Simulation summary

TiTa4NbGe3 (space group R3) by PBEsol (remark: doubtful: the cell and its end members may not have kept one structure) -> ΔE_mix vs. R3 TiNb5Ge3 and R3 TiTa5Ge3 1.609 meV per atom
TiTa2Nb3Ge3 (space group R3) by PET-OMat-S (machine-learned potential) (remark: doubtful: the cell and its end members may not have kept one structure) -> ΔE_mix vs. R3 TiNb5Ge3 and R3 TiTa5Ge3 -3.309 meV per atom